{"compound": "ordered Sc₀.₄In₀.₂Al₀.₄N", "space_group": "I4mm", "system": "Ti substituting for Sc (site 2 of 2), sublattice concentration 1/10", "method": "HLE17", "remark": "doubtful: the moment doesn't fit the electron count, so bands are partly filled on this k-mesh", "net spin magnetic moment per cell [μ_B]": 0.556, "largest local spin magnetic moment μ_spin [μ_B]": 0.401}
{"compound": "Rh2O3(II)-type Fe2O3", "space_group": "Pbcn", "system": "Cl substituting for O (site 1 of 2), 1 in 24", "method": "r²SCAN+rVV10", "remark": "doubtful: the moment doesn't fit the electron count, so bands are partly filled on this k-mesh", "net spin magnetic moment per cell [μ_B]": 77.19, "largest local spin magnetic moment μ_spin [μ_B]": 4.056}
{"compound": "Mg2CdZn2Te5", "space_group": "I-4m2", "system": "Bi substituting for Mg, 1 in 6", "method": "BEEF-vdW", "net spin magnetic moment per cell [μ_B]": 1.003, "largest local spin magnetic moment μ_spin [μ_B]": 0.284}
{"compound": "Ag₃PS₄", "space_group": "Pmn2₁", "system": "Zr substituting for Ag (site 1 of 2), sublattice concentration 1/12", "method": "DFT (r2SCAN)", "net spin magnetic moment per cell [μ_B]": 1, "largest local spin magnetic moment μ_spin [μ_B]": 0.247}
{"compound": "Li2US3", "space_group": "C2/m", "system": "neutral Li vacancy (site 3 of 3), 36-atom cell", "method": "DFT (PBEsol)", "net spin magnetic moment per cell [μ_B]": 11, "largest local spin magnetic moment μ_spin [μ_B]": 1.687}
{"compound": "wurtzite CdTe", "space_group": "P63mc", "system": "Ga substituting for Cd, 1 in 18", "method": "DFT (PBEsol)", "remark": "doubtful", "net spin magnetic moment per cell [μ_B]": 0.250, "largest local spin magnetic moment μ_spin [μ_B]": 0.054}
{"compound": "ScNiAlO₄", "space_group": "Imma", "system": "neutral Sc-on-Ni antisite, supercell size: 28 atoms", "method": "r²SCAN+rVV10", "remark": "not the ground state", "net spin magnetic moment per cell [μ_B]": 5, "largest local spin magnetic moment μ_spin [μ_B]": 1.626}
{"compound": "BeSnPAs", "space_group": "I2₁2₁2₁", "system": "Bi substituting for Sn, sublattice concentration 1/10", "method": "WC", "remark": "doubtful: the moment doesn't fit the electron count, so bands are partly filled on this k-mesh", "net spin magnetic moment per cell [μ_B]": 0.885, "largest local spin magnetic moment μ_spin [μ_B]": 0.072}
{"compound": "ordered Sr₀.₈Ca₀.₂O", "space_group": "I4/m", "system": "Cu substituting for Ca, sublattice concentration 1/4", "method": "DFT (r2SCAN)", "net spin magnetic moment per cell [μ_B]": 1, "largest local spin magnetic moment μ_spin [μ_B]": 0.609}
{"compound": "InGaAlN₃", "space_group": "Cc", "system": "Cd substituting for In, sublattice concentration 1/6", "method": "DFT (PBEsol)", "remark": "doubtful: the moment doesn't fit the electron count, so bands are partly filled on this k-mesh", "net spin magnetic moment per cell [μ_B]": 0.778, "largest local spin magnetic moment μ_spin [μ_B]": 0.114}
{"compound": "ordered InTe₀.₅Se₀.₅", "space_group": "Cm", "system": "As substituting for Se, sublattice concentration 1/9", "method": "rVV10", "remark": "doubtful", "net spin magnetic moment per cell [μ_B]": 0.247, "largest local spin magnetic moment μ_spin [μ_B]": 0.047}
{"compound": "CsRhSe₂", "space_group": "P3̄m1", "system": "neutral native Rh interstitial, supercell size: 36 atoms", "method": "PBEsol+SOC", "net spin magnetic moment per cell [μ_B]": 0.973, "largest local spin magnetic moment μ_spin [μ_B]": 0.333, "highest atom-resolved orbital moment mL in absolute value [μ_B]": 0.038}
{"compound": "ordered AlAs₀.₂₅Sb₀.₇₅", "space_group": "P3m1", "system": "neutral vacancy on the Sb sublattice (site 2 of 3), supercell size: 72 atoms", "method": "r²SCAN+D3(BJ)", "remark": "doubtful: the moment doesn't fit the electron count, so bands are partly filled on this k-mesh", "net spin magnetic moment per cell [μ_B]": 0.500, "largest local spin magnetic moment μ_spin [μ_B]": 0.059}
{"compound": "ScSb₃Se₃Te₃", "space_group": "Cm", "system": "Pb substituting for Sb (site 2 of 3), sublattice concentration 1/9", "method": "DD-RSH-CAM", "remark": "doubtful", "net spin magnetic moment per cell [μ_B]": 0.500, "largest local spin magnetic moment μ_spin [μ_B]": 0.079}
{"compound": "Hf5ZrN4O6", "space_group": "Cm", "system": "F substituting for O (site 2 of 6), 8.33% F", "method": "DFT (r2SCAN)", "remark": "doubtful", "net spin magnetic moment per cell [μ_B]": 0.166, "largest local spin magnetic moment μ_spin [μ_B]": 0.031}
{"compound": "Tl₂SeI₄", "space_group": "I4/mmm", "system": "neutral vacancy on the I sublattice, supercell size: 28 atoms", "method": "DFT (r2SCAN)", "net spin magnetic moment per cell [μ_B]": 1, "largest local spin magnetic moment μ_spin [μ_B]": 0.512}
{"compound": "BaZnO₂", "space_group": "Cmcm", "system": "neutral vacancy on the Zn sublattice, supercell size: 32 atoms", "method": "DFT (PBEsol)", "remark": "doubtful: the moment doesn't fit the electron count, so bands are partly filled on this k-mesh", "net spin magnetic moment per cell [μ_B]": 1.356, "largest local spin magnetic moment μ_spin [μ_B]": 0.183}
{"compound": "Ba₂CuWO₆", "space_group": "I4/mmm", "system": "neutral vacancy on the O sublattice (6-fold site), supercell size: 30 atoms", "method": "r²SCAN+D3(BJ)-ATM", "net spin magnetic moment per cell [μ_B]": 1, "largest local spin magnetic moment μ_spin [μ_B]": 0.384}
{"compound": "ScInGa2N4", "space_group": "C2/m", "system": "neutral Ga vacancy, 32-atom cell", "method": "r²SCAN-L", "remark": "doubtful: the moment doesn't fit the electron count, so bands are partly filled on this k-mesh", "net spin magnetic moment per cell [μ_B]": 2.586, "largest local spin magnetic moment μ_spin [μ_B]": 0.263}
{"compound": "ordered Cd₀.₄Zn₀.₆O", "space_group": "Imm2", "system": "Ag substituting for Cd, sublattice concentration 1/6", "method": "PBEsol+D3", "net spin magnetic moment per cell [μ_B]": 1, "largest local spin magnetic moment μ_spin [μ_B]": 0.293}
{"compound": "KNa₂SbCl₆", "space_group": "R3", "system": "Cd substituting for Na (site 1 of 2), sublattice concentration 1/8", "method": "DFT (PBEsol)", "net spin magnetic moment per cell [μ_B]": 1, "largest local spin magnetic moment μ_spin [μ_B]": 0.125}
{"compound": "delafossite YCuO₂", "space_group": "R3̄m", "system": "Sb substituting for Cu, sublattice concentration 1/7", "method": "DFT (r2SCAN)", "net spin magnetic moment per cell [μ_B]": 2}
{"compound": "LiRuBi₂O₆", "space_group": "P2₁/c", "system": "neutral Bi-on-Li antisite, supercell size: 40 atoms", "method": "r²SCAN+D3(BJ)-ATM", "remark": "not the ground state", "net spin magnetic moment per cell [μ_B]": 10, "largest local spin magnetic moment μ_spin [μ_B]": 1.612}
{"compound": "ScInGaN3", "space_group": "P3m1", "system": "Zr substituting for Sc (site 2 of 2), 1 in 6", "method": "r²SCAN+D3(BJ)", "remark": "doubtful", "net spin magnetic moment per cell [μ_B]": 0.200, "largest local spin magnetic moment μ_spin [μ_B]": 0.014}